compound  symmetry  case  method  first inflection of the Si K edge with a whole hole [eV]  first peak of the Si K edge with a whole hole [eV]  cross-section at the first peak of the Si K edge with a whole hole [Mb]  tallest peak of the Si K edge with a whole hole [eV]
Si₃I₃Cl₅  #1  element: Si, hole: whole  r²SCAN, with a whole hole  1841.1  1841.6  0.535  1841.6